DFT results

Cu1 Hf1 Ir1 Sn1 (I-4m2, No. 119) by HSEsol+SOC -> calculated band-gap energy 0.7 eV
Hf1 Nb1 Si2 Y2 (P-4m2, No. 115), cell parameters taken from Y<sub>2</sub>TaNbSi<sub>2</sub> by HSE06 -> calculated band-gap energy 0.0 eV